First-principles data

| Crystal | System | Method | Remark | Result |
|---|---|---|---|---|
| reaction Ru(acac)2(CO)2* → Ru(acac)2(CO)* + CO* on Al/Ru-terminated RuAl(110) | acac: acetylacetonate | optB88-vdW//rev-vdW-DF2 | this method puts whole depositions too far uphill | reaction energy E_rxn, non-interacting separate adsorbates -1.36 eV |
| AlH3Cl* → AlH2Cl* + H* on Al/Cu-terminated η2-CuAl(001) (axes b < c < a) | - | rev-vdW-DF2 | this method puts whole depositions too far uphill | reaction energy E_rxn, non-interacting separate adsorbates 0.25 eV |
| (-111) surface of monoclinic HfO2, hydroxylated with 2.3 terminal and 2.3 bridging OH plus 2.3 H2O per nm² | reaction O-H* + Hf(NEtMe)4 → O-Hf(NEtMe)3* + HNEtMe (first ligand exchange), 1.31 nm² surface cell | RPBE//r2SCAN+rVV10 | not checked against measurements; other bonds change too | ΔE from infinitely separated reactants to infinitely separated products 0.59 eV; energy change on desorption of the product molecule (adsorbed → gas) -0.46 eV |
| Ge(110) surface with each topmost Ge atom bonded to one H atom | etch step F2(g) → 2 F (together on the site's own Ge), with the surface's Ge-Ge and Ge-Ge parted, and Ge-Ge formed (the first reaction of F2 near the Ge-H end group's bond of (*Ge)(*GeH)2GeH), 1.36 nm² supercell | r2SCAN+rVV10 | not checked against measurements | reaction energy ΔEr (product relative to isolated reactants) -5.07 eV |
| reaction Cu(cyclo[CH2CH2CHCHCH2CHCHCH])(hfac)* → Cu(hfac)* + cyclo[CH2CH2CHCHCH2CHCHCH]* on Al/Cu-terminated θ-CuAl2(101) | hfac: hexafluoroacetylacetonate | optB88-vdW//rev-vdW-DF2 | this method puts whole depositions too far uphill; a bond is so stretched that an adsorbate may be little more than its pieces | reaction energy E_rxn, non-interacting separate adsorbates -0.36 eV |
| otherwise clean GaAs(110) surface | reaction CH3* + H* → CH4(g) (recombinative desorption) at two bonded surface atoms (Ga-CH3 and Bi-H), surface cell area 1.35 nm² | r2SCAN+rVV10 | not checked against measurements | energy of reaction to the separated products -0.79 eV; reaction energy, final state = products on the surface before desorption -0.96 eV; energy needed to release the adsorbed product into the gas phase 0.17 eV |
| H-terminated Si0.5Ge0.5(100)-(2×1) with one H per dimer atom | etch step H(g) → H (on the site's neighbour Si), with the surface's Si-Si parted (the first reaction of H• near the Ge-Si back bond of (*Ge)(*Si)(*SiH)GeH), near the site: one Si that starts bonded to Si at 2.34, Si at 2.36, Si at 2.39 and Ge at 2.40 Å, 1.22 nm² cell | rev-vdW-DF2//r2SCAN+rVV10 | not checked against measurements; one random arrangement of the alloy | reaction energy ΔEr (product relative to isolated reactants) -1.09 eV |
| surface reaction Hf(NH3)F2_ads → Hf(NH3)F_ads + F_ads on HfN(100), Hf/N termination | - | RPBE//rev-vdW-DF2 | this method puts whole depositions too far uphill | reaction energy E_rxn, non-interacting separate adsorbates 0.84 eV |
| hydrogenated a-SiCN containing 21 atom % H (Si46N32C26H28 supercell) | reaction Si-H + H2 → Si-H + H2 of one molecule with one Si-H bond, one 1.47 Å bond chosen for a low-energy saddle point, first coordination shell 1 H + 2 N + 1 C around the attacked Si and 1 Si around the leaving H | PBE0-D3(BJ) on r2SCAN+rVV10 geometries | the same calculation in r2SCAN+rVV10 missed its lab check on reaction energies; the glass is a bond-switching model; this glass's gap and easiest reactions may be those of defects; an exchange, so it measures only a rearrangement of the glass | energy change on reaction (starting from the free gas and the empty glass, by-product lost to the gas phase, negative if energetically favoured) 0.00 eV |
| hydroxylated α-Al2O3(0001) with 15.3 bridging OH per nm² | reaction O-WF5* + H2O → O-WF4(OH)* + HF (co-reactant's ligand exchange; following O-H* + WF6 → O-WF5* + HF; the grafted W is bonded to one O of the surface), 1.37 nm² surface cell | HSE06-D3(BJ)//r2SCAN+rVV10 | not checked against measurements; other bonds change too | ΔE from infinitely separated reactants to infinitely separated products -0.07 eV; reaction energy from isolated reactants to adsorbed products (before desorption) -0.76 eV; energy change on desorption of the product molecule (adsorbed → gas) 0.69 eV |
| amorphous Si2N2O with 1.7 NH2, 3.4 OH and 3.4 NH per nm² | etch step (*NH)2(*O)SiF + HF(g) + NH3(g) → (*NH)2SiF2 + *OH + NH3(g) (HF breaking the Si-O back bond, with NH3 as the proton's relay), at the Si that starts bonded to F at 1.59, O at 1.64, N at 1.69 and N at 1.71 Å, whose 1.64 Å bond breaks, 1.18 nm² cell | HSE06-D3(BJ)//r2SCAN+rVV10 | not checked against measurements; its edge-sharing tetrahedra may be unusually reactive; one patch of a glass that a learned potential made; one site of one small amorphous model; the surface is metastable, as it has a lower form | relative energy of the separated products (separated reactants = 0) -0.70 eV; reaction energy from separated reactants to adsorbed products -1.01 eV; energy required to desorb the volatile reaction product 0.30 eV |
| fluorinated wurtzite ZnO(10-10) with 11.9 F/nm² | ligand transfer F* + PCl3 → Cl* + PFCl2, which hands Cl to a top Zn atom (originally bonded to 4 F and 1 O), surface unit cell of 1.34 nm² | RPBE//r2SCAN+rVV10 | not checked against measurements; the product has a lower form; the surface is metastable, as it has a lower form | ΔEr from isolated reactants to desorbed products 0.64 eV; energy of the desorbed gaseous product relative to its adsorbed state -0.43 eV |